DFT results

At the PBEsol (partly with r2SCAN force constants) + T-matrix and Boltzmann transport level, substitutional Mo on the Al site in sapphire (aluminium oxide) (neutral charge state, spin moment 3 μ_B, defect density 1×10²⁰ cm⁻³, orientationally averaged) (remark: the same calculation in r2SCAN missed its lab check; leaves out scattering by the defect's spin or reorientation) shows a lattice thermal conductivity at 300 K (with only the defect's mass change) of 29.5 W/(m K) and a lattice thermal conductivity at 300 K (with only the defect's force-constant change) of 33.3 W/(m K). At the HSE06 (partly with r2SCAN force constants) + T-matrix and Boltzmann transport level, substitutional P on the Mg site in rock-salt magnesium monoxide (q = +1, defect density 1×10²⁰ cm⁻³, without phonon-carrier scattering) (remark: the same calculation in r2SCAN missed its lab check on dopants that give free carriers; the defect's scattering is probably a little low) shows a lattice thermal conductivity at 300 K (with only the defect's force-constant change) of 40.8 W/(m K).